| Crystal | Case | Functional | Remark | Net spin moment (charge state 0) [μB] | Length of the O atom's shortest bond, to O (charge state 0) [Å] | Intrinsic atomic orbital (IAO) charge of the O atom (charge state 0) [e] |
|---|---|---|---|---|---|---|
| interstitial O near the interface of amorphous HfO2 on amorphous InGa3Zn2O8 | 0.7 Å into the amorphous HfO2 from interface 1, bonded to 2 O at charge +2, bonded to 2 Hf + 2 Zn at charge -2 | HSE06 hybrid DFT | one site in one model | 0.00 | 1.458 | -0.59 |